DFT results

formula & symmetry & functional & remark & energy relative to the composition-weighted average of CdZn3Se4 and CdMg3Se4 in their P-43m forms [meV/atom] \\
\hline
CdMg2ZnSe4 & P-42m & PBEsol+D3(BJ) & doubtful: it includes the strain energy of another functional's geometry & 6.812 \\